Calculated properties

Within r²SCAN shifted to the HSE06 gap + spin-orbit coupling, BiAsO3 (P21/c) is found to have an index of refraction along b at a wavelength of 589 nm of 2.33, a refractive index for 589 nm light polarised at an angle of 24° to the a-axis of 2.38 and a principal refractive index at 589 nm (axis inclined 57° to c) of 2.42. Within r²SCAN shifted to the HSE06 gap, Y2OSeF2 (P63/m) is found to have a refractive index at 589 nm (E ⊥ c) of 2.14 and a n_c(589 nm) of 2.26.